Simulation summary

With r²SCAN+SOC, we obtain for valence-band holes in Al₂GeO₅ (Cmcm) a Seebeck coefficient α for a doping density of 1e+18/cm³ at 600 K of 824 uV/K, a Seebeck coefficient α for a doping density of 1e+19/cm³ at 600 K of 626 uV/K, a Seebeck coefficient α for a doping density of 1e+20/cm³ at 600 K of 429 uV/K and a Seebeck coefficient α for a doping density of 1e+21/cm³ at 600 K of 241 uV/K. With r²SCAN+SOC, we obtain for valence-band holes in BaAg₂Hg₂O₄ (P4/nbm) a Seebeck coefficient α for a doping density of 1e+18/cm³ at 600 K of 660 uV/K, a Seebeck coefficient α for a doping density of 1e+19/cm³ at 600 K of 462 uV/K, a Seebeck coefficient α for a doping density of 1e+20/cm³ at 600 K of 269 uV/K and a Seebeck coefficient α for a doping density of 1e+21/cm³ at 600 K of 108 uV/K. With HSE06+SOC, we obtain for electrons in Ag2InGaTe4 (I-42m) a Seebeck coefficient α for a doping density of 1e+18/cm³ at 600 K of -295 uV/K, a Seebeck coefficient α for a doping density of 1e+19/cm³ at 600 K of -164 uV/K and a Seebeck coefficient α for a doping density of 1e+20/cm³ at 600 K of -97 uV/K. Calculations on holes in BaTiN2 (P4/nmm) with HSE06+SOC yield a Seebeck coefficient α for a doping density of 1e+18/cm³ at 600 K of 729 uV/K, a Seebeck coefficient α for a doping density of 1e+19/cm³ at 600 K of 531 uV/K, a Seebeck coefficient α for a doping density of 1e+20/cm³ at 600 K of 333 uV/K and a Seebeck coefficient α for a doping density of 1e+21/cm³ at 600 K of 140 uV/K. Calculations on valence-band holes in SrBiBS₄ (C2/m) with HSE06+SOC yield a Seebeck coefficient α for a doping density of 1e+18/cm³ at 600 K of 585 uV/K, a Seebeck coefficient α for a doping density of 1e+19/cm³ at 600 K of 388 uV/K, a Seebeck coefficient α for a doping density of 1e+20/cm³ at 600 K of 202 uV/K and a Seebeck coefficient α for a doping density of 1e+21/cm³ at 600 K of 72 uV/K. Calculations on electrons in Bi3ScSe6 (P21/m) with r²SCAN+SOC (remark: The undoped crystal's own electrons and holes change the coefficient by 10 μV/K or more up to 10¹⁹ per cm³ at 600 K and up to 10¹⁹ at 900 K, and the second set's often at heavier doping and lower temperature too. Those values hang on the gap, and on giving electrons and holes the same relaxation time. r2SCAN usually makes a gap too narrow. HSE06 gives these bands a gap of 0.56 eV) yield a Seebeck coefficient α for a doping density of 1e+18/cm³ at 600 K of -222 uV/K, a Seebeck coefficient α for a doping density of 1e+19/cm³ at 600 K of -342 uV/K, a Seebeck coefficient α for a doping density of 1e+20/cm³ at 600 K of -174 uV/K and a Seebeck coefficient α for a doping density of 1e+21/cm³ at 600 K of -10 uV/K. With HSE06+SOC, we obtain for valence-band holes in Sr₃W₂O₉ (C2/c) a Seebeck coefficient α for a doping density of 1e+18/cm³ at 600 K of 782 uV/K, a Seebeck coefficient α for a doping density of 1e+19/cm³ at 600 K of 583 uV/K, a Seebeck coefficient α for a doping density of 1e+20/cm³ at 600 K of 385 uV/K and a Seebeck coefficient α for a doping density of 1e+21/cm³ at 600 K of 189 uV/K. Calculations on valence-band holes in LiYMo₂O₈ (P-1) with HSE06+SOC (remark: The holes are so heavy that they may hop rather than move in bands, which the calculation assumes) yield a Seebeck coefficient α for a doping density of 1e+18/cm³ at 600 K of 811 uV/K, a Seebeck coefficient α for a doping density of 1e+19/cm³ at 600 K of 613 uV/K, a Seebeck coefficient α for a doping density of 1e+20/cm³ at 600 K of 414 uV/K and a Seebeck coefficient α for a doping density of 1e+21/cm³ at 600 K of 215 uV/K. With r²SCAN+SOC, we obtain for electrons in Ru2NbAl (Fm-3m) (remark: The undoped crystal's own electrons and holes change the coefficient by 10 μV/K or more up to 10²⁰ per cm³ at 300 K, up to 10²⁰ at 600 K and up to 10²⁰ at 900 K, and the second set's often at heavier doping and lower temperature too. Those values, of which some even have their sign reversed, hang on the overlap, and on giving electrons and holes the same relaxation time. HSE06 gives these bands a gap of 0.19 eV) a Seebeck coefficient α for a doping density of 1e+18/cm³ at 600 K of 7 uV/K, a Seebeck coefficient α for a doping density of 1e+19/cm³ at 600 K of 4 uV/K, a Seebeck coefficient α for a doping density of 1e+20/cm³ at 600 K of -24 uV/K and a Seebeck coefficient α for a doping density of 1e+21/cm³ at 600 K of -45 uV/K. Calculations on conduction-band electrons in ordered CuIn₀.₅Al₀.₅SeS (P1) with r²SCAN+SOC (remark: The undoped crystal's own electrons and holes change the coefficient by 10 μV/K or more up to 10¹⁸ per cm³ at 900 K, and the second set's often at heavier doping and lower temperature too. Those values hang on the gap, and on giving electrons and holes the same relaxation time. r2SCAN usually makes a gap too narrow. HSE06 gives these bands a gap of 1.71 eV) yield a Seebeck coefficient α for a doping density of 1e+18/cm³ at 600 K of -354 uV/K, a Seebeck coefficient α for a doping density of 1e+19/cm³ at 600 K of -172 uV/K and a Seebeck coefficient α for a doping density of 1e+20/cm³ at 600 K of -57 uV/K. With r²SCAN+SOC, we obtain for holes in Pt5PbSi (P4/mmm) (remark: The undoped crystal's own electrons and holes change the coefficient by 10 μV/K or more up to 10²¹ per cm³ at 300 K, up to 10²¹ at 600 K and up to 10²¹ at 900 K, and the second set's often at heavier doping and lower temperature too. Those values, of which some even have their sign reversed, hang on the overlap, and on giving electrons and holes the same relaxation time. HSE06 gives these bands no gap) a Seebeck coefficient α for a doping density of 1e+18/cm³ at 600 K of -8 uV/K, a Seebeck coefficient α for a doping density of 1e+19/cm³ at 600 K of -8 uV/K, a Seebeck coefficient α for a doping density of 1e+20/cm³ at 600 K of -7 uV/K and a Seebeck coefficient α for a doping density of 1e+21/cm³ at 600 K of -1 uV/K. Calculations on valence-band holes in YNbPt₂Sn₂ (Pmn2₁) with r²SCAN+SOC (remark: The undoped crystal's own electrons and holes change the coefficient by 10 μV/K or more up to 10¹⁸ per cm³ at 600 K and up to 10¹⁹ at 900 K, and the second set's often at heavier doping and lower temperature too. Those values, of which some even have their sign reversed, hang on the gap, and on giving electrons and holes the same relaxation time. HSE06 gives these bands a gap of 0.93 eV) yield a Seebeck coefficient α for a doping density of 1e+18/cm³ at 600 K of 481 uV/K, a Seebeck coefficient α for a doping density of 1e+19/cm³ at 600 K of 428 uV/K, a Seebeck coefficient α for a doping density of 1e+20/cm³ at 600 K of 235 uV/K and a Seebeck coefficient α for a doping density of 1e+21/cm³ at 600 K of 80 uV/K. With HSE06+SOC, we obtain for electrons in MgHg2Te3 (Cmc21) a Seebeck coefficient α for a doping density of 1e+18/cm³ at 600 K of -274 uV/K and a Seebeck coefficient α for a doping density of 1e+19/cm³ at 600 K of -113 uV/K. Calculations on conduction-band electrons in Mg₃In₂F₈ (C2/m) with HSE06+SOC yield a Seebeck coefficient α for a doping density of 1e+18/cm³ at 600 K of -669 uV/K, a Seebeck coefficient α for a doping density of 1e+19/cm³ at 600 K of -471 uV/K, a Seebeck coefficient α for a doping density of 1e+20/cm³ at 600 K of -277 uV/K and a Seebeck coefficient α for a doping density of 1e+21/cm³ at 600 K of -101 uV/K. With r²SCAN+SOC, we obtain for valence-band holes in AgInP₂Se₆ (P-31c) (remark: The undoped crystal's own electrons and holes change the coefficient by 10 μV/K or more up to 10¹⁹ per cm³ at 900 K, and the second set's often at heavier doping and lower temperature too. Those values hang on the gap, and on giving electrons and holes the same relaxation time. r2SCAN usually makes a gap too narrow. HSE06 gives these bands a gap of 1.42 eV) a Seebeck coefficient α for a doping density of 1e+18/cm³ at 600 K of 733 uV/K, a Seebeck coefficient α for a doping density of 1e+19/cm³ at 600 K of 536 uV/K, a Seebeck coefficient α for a doping density of 1e+20/cm³ at 600 K of 339 uV/K and a Seebeck coefficient α for a doping density of 1e+21/cm³ at 600 K of 152 uV/K. With r²SCAN+SOC, we obtain for valence-band holes in Ba₃SnTeS₄ (Cmcm) a Seebeck coefficient α for a doping density of 1e+18/cm³ at 600 K of 717 uV/K, a Seebeck coefficient α for a doping density of 1e+19/cm³ at 600 K of 519 uV/K, a Seebeck coefficient α for a doping density of 1e+20/cm³ at 600 K of 323 uV/K and a Seebeck coefficient α for a doping density of 1e+21/cm³ at 600 K of 133 uV/K.